Simulation summary

| Formula | Theory | Remark | Result | experimental value |
|---|---|---|---|---|
| R-3c Al2O3(01-12) on top of Pmc2_1 AlGaN2(010) [wurtzite (10-10)] | r2SCAN+rVV10 with HSE06 band edges | - | valence offset (film less substrate) -1.56 eV; conduction offset (film less substrate) 2.25 eV | - |
| CuPd(110) on BN(0001) (layered boron nitride structure) | r2SCAN+rVV10 with HSE06 band edges | - | electron barrier 3.27 eV | - |
| P-3m1 Sb2Te(0001) grown on Pnma IrGe(101) | r2SCAN+rVV10 | - | work of separation 1.63 J/m²; shortest distance across 2.56 Å; contact potential -1.02 eV | - |
| P6/mmm SrAg5(11-21) grown on I4/mcm Ta5Si3(101) | r2SCAN+rVV10 | - | work of separation 2.57 J/m²; shortest distance across 2.52 Å; contact potential -0.62 eV | - |
| I41md TaAs(103) on R-3c InF3(10-14) | r2SCAN+rVV10 | - | shortest distance across 1.92 Å; interface dipole -0.86 eV | - |
| GaP(110) with a Pt overlayer | r2SCAN with HSE06 band edges | this method failed a lab check: a barrier's change between two contacts on one III–V crystal; this method failed a lab check: a barrier's change between two nitrides or other such compounds on Si or Ge | electron barrier 1.42 eV; hole barrier 0.81 eV | Pt on GaP: Schottky barrier for electrons = 1.45 eV (298 K, chemically prepared surface, photoresponse), Schottky barrier for holes = 0.84 eV ((110) face, laterally homogeneous, image-force corrected, I/V) |
| F-43m CdS(100) with a Fm-3m LaS(100) overlayer | r2SCAN+rVV10 with HSE06 band edges | this method failed a lab check: a barrier's change between two metals on one substrate | electron barrier 0.77 eV; hole barrier 1.34 eV | - |
| 6H-SiC(000-1) with a PdIn overlayer | r²SCAN | - | interface energy 1.59 J/m² | - |
| I-42d MgGeAs2(110) grown on I-42d CuInSe2(110) | r2SCAN+rVV10 | - | work of separation 1.30 J/m²; shortest distance across 2.35 Å; interface dipole -0.14 eV | - |
| junction between AlAsP (P content 6.25%) and InAlAs (In content 12.5%) grown on GaAs(001) | HSE06 with spin–orbit coupling | - | electron barrier from the first layer into the second 0.048 eV; hole barrier from the first layer into the second -0.166 eV; calculated first layer's gap 1.987 eV; calculated second layer's gap 1.869 eV | - |
| Pm-3m LiTl(100) on Pmn21 Cu2CdSiSe4(110) | r2SCAN+rVV10 | - | shortest distance across 2.59 Å; interface dipole -1.01 eV | - |
| I4/mcm KInTe2(110) grown on R-3m BaSiF6(11-20) | r2SCAN+rVV10 | - | work of separation 0.32 J/m²; shortest distance across 2.61 Å; interface dipole -0.67 eV | - |
| Ti3Nb on amorphous HfO2 | r²SCAN | a learned potential made the glass | work function of the parted electrode 3.691 eV; unrelaxed work of separation 4.022 J/m² | - |
| I4/mmm Sr3Ti2O7(001) on I-42d CuInTe2(001) | r2SCAN+rVV10 with HSE06 band edges | - | valence offset (film less substrate) -1.23 eV; conduction offset (film less substrate) 1.39 eV | - |
| F-43m AlAs(110) grown on P-43m Cu3TaSe4(110) | r2SCAN+rVV10 | - | work of separation 0.83 J/m²; shortest distance across 2.31 Å; interface dipole 0.44 eV | - |
| junction between MgSe and CdS grown on InP(110) | HSE06 with spin–orbit coupling | - | electron barrier from the first layer into the second -1.216 eV; hole barrier from the first layer into the second -0.231 eV; calculated first layer's gap 3.533 eV; calculated second layer's gap 2.087 eV | - |